Computed values

3-atom Ru cluster adsorbed on Cl-passivated Si(100)-2×1, one Cl bonded to every dimer atom, energetically lowest form found, including reactive binding to the surface by r²SCAN+rVV10 (remark: this method missed its lab check; an atom lies within the surface; it reacts with the surface, and a lower structure may well be missing) -> energy released per atom when isolated adatoms aggregate into the cluster (positive if exothermic) 0.68 eV, E_form per atom (vs. bulk metal) 1.34 eV, E_b = (E_slab + n E_atom − E_cluster/slab)/n 5.33 eV
nickel impurity at the CSL Σ5 (210)[001] symmetric tilt boundary in fcc silver, on an Ag site at a distance of 2.5 Å from the grain boundary plane, 1 solute atom per 0.75 nm² of boundary by r2SCAN meta-GGA (remark: this method missed its lab check) -> dopant or impurity segregation energy, bulk Ag substitutional site as zero (negative if trapped) -0.20 eV
low-density non-crystalline InGaZnO₄ (mass density 5.53 g/cm³), O atom (bonded to 1 In, 1 Ga and 1 Zn; 3.66 Å from the defect) at an O vacancy (charge +2; the missing O was bonded to 1 In, 1 Ga and 1 Zn; nearest metals Ga at 1.8 Å, Zn at 1.8 Å, In at 2.2 Å, Zn at 2.8 Å and Zn at 3.3 Å) by r2SCAN meta-GGA (remark: not checked against measurements; a learned potential made the glass; without the cell's charged background, about 0.2 eV higher per unit of positive charge; with the core hole its sign may differ) -> initial-state O 1s core-level shift (CLS) from the mean O binding energy in the defect-free film -0.12 eV, initial-state contribution to the O 1s binding energy shift, referenced to the same atom with no defect present 0.07 eV
O vacancy near the interface of monoclinic HfO₂ with its (001) face on amorphous SiO₂, 0.2 Å into the monoclinic HfO2 from interface 1, at a site bonded to 2 Hf + 1 Si by HSE06 hybrid DFT (remark: one site in one model; this method missed its lab check) -> isotropic Hf-177 hyperfine coupling constant of the atom with the largest spin density, charge state -1 257.1 MHz
amorphous SiO2 with 4.1 OH per nm², reaction O-H* + IMe → O* and (IMe·H)* (IMe = 1,3-dimethylimidazol-2-ylidene), 1.45 nm² cell by ωB97M-V//r²SCAN+rVV10 (remark: not checked against measurements; one patch of a glass that a learned potential made; the reference surface relaxed to a lower form; the slab has a lower form) -> reaction energy with the products still adsorbed, referenced to the separated reactants -2.01 eV
the aqueous cleavage of the Si-F bond of Si(OH)F2-F by water, 3 further explicit waters, in pure water, associative path by r²SCAN-D4/SMD//B3LYP-D4 (remark: this method missed its lab check) -> free energy of activation ΔG_act (25 °C, max. rise from reactants or any prior minimum) 24.9 kJ mol⁻¹, base-10 logarithm of the per-bond Eyring rate (s⁻¹) in neat water at 25 °C 8.4
a free-standing (101) film of 6 cation layers cut from tetragonal (P42/nmc) ZrO2, indexed on a 3.6 × 3.6 × 5.2 Å cell, bare, doped with 2 Gd for Zr and 1 O vacancy per 45 Å² cell, dopants in the second cation layer by one-shot HSE06 on r²SCAN+rVV10 orbitals and geometries (remark: not checked against measurements; the k-mesh can miss a band edge; 4f levels left out) -> ionisation energy at the face closer to the dopants 6.81 eV, VBM depth below the far-side vacuum level 7.88 eV, χ (dopant-side surface) 1.51 eV, E_vac − E_CBM at the far surface 2.59 eV, theoretical band gap (counting any surface states) 5.30 eV
clean copper (111) surface, reaction [C2H3O2]* + Ru(EtCp)2 → EtCp* + [C2H3O2]Ru(EtCp)* (Ru(EtCp)2 = bis(ethylcyclopentadienyl)ruthenium) at a full inhibitor layer of acetic acid (bound by AcOH → C2H3O2* + ½ H2; 6.7 per nm²), 10 Pa gas pressure, 1.48 nm² cell by transition-state theory on optB88-vdW//r²SCAN+rVV10 (remark: not checked against measurements; a surface atom is drawn up, over an unknown barrier; from a constrained structure, not a true saddle; the final products' energy is unknown; with estimated vibrations) -> log₁₀ of the net reaction rate per surface site (s⁻¹) at 150 °C, side reactions ignored -42.5, log₁₀ of the net reaction rate per surface site (s⁻¹) at 250 °C, side reactions ignored -34.5, log₁₀ of the net reaction rate per surface site (s⁻¹) at 350 °C, side reactions ignored -29.0